compound  symmetry  theory  remark  magnetic moment [μB/atom]
BaMnO$_3$  P6$_3$mc  BLYP  in its own antiferromagnetic order  0.00
Heusler Ni2TiGa  Fm-3m  MS2  -  0.00
scheelite-type EuO$_4$W  -  r²SCAN+rVV10  -  1.17
CdI2-type FeI$_2$  -  r²SCAN0  -  0.00
calcite-type CFeO$_3$  -  DFT-HSE06  in its own antiferromagnetic order  0.00
NaO$_3$Os  Pnma  DFT-PBE  in its own antiferromagnetic order  0.00
Ru2VSi  Fm-3m  AM05  in its own antiferromagnetic order  0.00
Pt2B  P63/mmc  DFT-HSE06  -  0.06